r2SCAN meta-GGA predicts that the (113) surface of Pd5PbP [P4/mmm] has a work function of 4.54 eV. r2SCAN meta-GGA predicts that the (1 1 1) surface of TmPt3 [No. 221] has an adsorption energy of H by r2SCAN of -0.82 eV, an adsorption energy of CO by r2SCAN of -2.172 eV and an adsorption energy of H less that of CO by r2SCAN of 1.35 eV. r2SCAN meta-GGA predicts that the (1 0 0) surface of ordered Mg0.2Zn0.8S [No. 82] has a surface energy of 0.73 J/m2. r2SCAN meta-GGA gives PbCd6O8 [No. 225] a volume of 13.9 Å³/atom. r2SCAN meta-GGA gives the (1 1 0) surface of magnesium orthovanadate (Mg3V2O8) [No. 64] a surface energy of 1.03 J/m2. r2SCAN meta-GGA predicts that the (3 3 -1) surface of InGa2As3 [No. 9] has a surface energy of 0.66 J/m2. r²SCAN+rVV10 gives Cu3TiS4 [No. 121] a formation energy of -0.73 eV/atom. r²SCAN+rVV10 predicts that Al2SiTe [I-42d] has a bulk modulus of 60 GPa. r2SCAN meta-GGA gives Ni2TiSi [No. 225] a formation energy of -0.64 eV/atom. r²SCAN+rVV10 gives Ga4As3Se [I-42m] a volume of 23.6 Å³/atom. HSE06 with spin-orbit coupling where it matters, averaged at 300 K, over all directions gives Er2HfS5 [No. 62] (remark: without spin-orbit coupling) a mean hole mass in HSE06 of 0.73 mₑ. r2SCAN meta-GGA gives Sc4Ag3In [No. 166] a density of 6.24 g/cm³, an energy above competing phases of 14 meV/atom, a cohesive energy of 3.73 eV/atom and a states at Fermi level of 0.76 per eV per atom.